Computed values

Within RPBE, Mo interface diffusion at the Ru(0001) ∥ TiN(111) CSL interface (Ti termination) (matched at 16:13 surface cells, rotated by 13.9°, TiN strained by 0.3% and 0.3%) (remark: the same calculation in r2SCAN missed its lab check; an idealized interface) is found to have an E_seg relative to the most stable bulk Ru site (negative = bound) of -0.09 eV.